First-principles data

Crystal  System  Theory  Remark  ΔE<sub>seg</sub> (reference: same defect in bulk WSi<sub>2</sub>, negative = segregation favored) [eV]
diffusion of the pair of substitutional P and a vacancy on Si sites along the (103)[010] symmetric tilt grain boundary in C11b WSi2  -  DFT-PBEsol  not checked against measurements  -1.13
diffusion of the interstitial O along the coincidence interface of tetragonal WSi2(110) with Ti-terminated TiN(111)  near-coincidence 4:9 cell, rotated through 0.2°, TiN layer under 1.2% and 0.4% in-plane strain  RPBE  the same calculation in r2SCAN missed its lab check; an idealized interface  -3.59